We ran r2SCAN+rVV10 on SiOCl2 [P-1, No. 2] and found that its electron density-of-states effective mass is 0.54 m₀, its effective density of states at the conduction band edge at 300 K is 1e+19 cm⁻³, its energy separation between the two lowest conduction bands is 0.63 eV, its hole mass is 5.5 m₀, its hole DOS effective mass is 8.1 m₀ and its effective density of states at the valence band edge at 300 K is 5.8e+20 cm⁻³. When SrNi4P2 [Cmmm, No. 65] is calculated with r²SCAN, the absorptive part of the interband relative permittivity at 0.5 eV is 51, the absorptive part of the interband relative permittivity at 0.75 eV is 29, the absorptive part of the interband relative permittivity at 1 eV is 25, the absorptive part of the interband relative permittivity at 1.25 eV is 20, the absorptive part of the interband relative permittivity at 1.5 eV is 17 and the absorptive part of the interband relative permittivity at 2 eV is 13. When Mn3V2Si3O12 [P-1] is calculated with r2SCAN+U shifted to the HSE06 gap, the direct optical absorption onset E_onset at 10 μm⁻¹ is 6.74 eV, the α_dir(589 nm) is 0.00 per μm and the ideal solar cell efficiency for a 0.5 μm thick absorber with direct absorption only is 2.5 %. When YHg3 [P6_3/mmc, No. 194] is calculated with r²SCAN, the 4d orbital population per Y atom (occupied states) is 2.7, the band center ε_4d − EF of occupied Y states is -2.36 eV, the 5d orbital population per Hg atom (occupied states) is 9.9 and the band center ε_5d − EF of occupied Hg states is -7.71 eV. We ran r2SCAN+rVV10 on NaCrSnSe4 [Pm, No. 6] and found that its electron effective mass m* is 0.53 m₀. When Eu2RhIrSn4 [Amm2] is calculated with r²SCAN, the EFG Vzz (Rh) is -3.96 ×10²¹ V/m² and the asymmetry parameter of the electric field gradient at Rh is 0.92. When U4Tc7Si6 [Im-3m, No. 229] is calculated with r²SCAN, the modulus of rigidity is 102 GPa, the elastic modulus is 259 GPa, the Poisson's ratio is 0.26, the density is 10.9 g cm⁻³, the K is 183 GPa and the universal anisotropy index A^U is 0.00. We ran r²SCAN on AgTaMoO6 [P-31c, No. 163] and found that its E_hull is 95 meV atom⁻¹, its cohesive energy of the solid is 5.81 eV per atom, its density is 6.83 g cm⁻³ and its formation energy per atom including spin-orbit coupling is -2.086 eV per atom.